DFT results

K4TlCe3Se8 in R-3m by r2SCAN+rVV10 => net moment 0.14 μB per atom
Y$_{2}$NpO$_{6}$ in Immm by r2SCAN+U => net moment 0.00 μB per atom
La$_{2}$ZrAg in P4/mmm by r2SCAN => net moment 0.00 μB per atom
Sc6C2S in P-31m by r2SCAN => net moment 0.00 μB per atom
Mn$_{3}$CrSe$_{6}$ in R3 by r2SCAN => net moment 1.50 μB per atom
NiRhCuZn in F-43m by r2SCAN => net moment 0.15 μB per atom
VNiIr$_{2}$ in P4/mmm by r2SCAN => net moment 0.09 μB per atom
MnAuSb in F$\bar{4}$3m by r2SCAN => net moment 1.26 μB per atom
CuIrAsO6 in C2/c by r2SCAN+U => net moment 0.00 μB per atom
Cs$_{3}$Yb(SO$_{4}$)$_{3}$ in Cc by r2SCAN => net moment 0.00 μB per atom
Cu$_{3}$MoCl$_{9}$ in Cc by r2SCAN+rVV10 => net moment 0.00 μB per atom
Ba$_{2}$RhO$_{5}$ in Pnma by r2SCAN => net moment 0.00 μB per atom
Sr2ZnRuO5 in Cmc21 by r2SCAN => net moment 0.00 μB per atom
CaRhBi2 in P4/nmm by r2SCAN+rVV10 => net moment 0.09 μB per atom
CrNi5P in P4/mmm by r2SCAN => net moment 0.46 μB per atom
Be$_{3}$Mn$_{4}$Ge$_{3}$O$_{12}$S in P$\bar{4}$3n by r2SCAN+U => net moment 0.00 μB per atom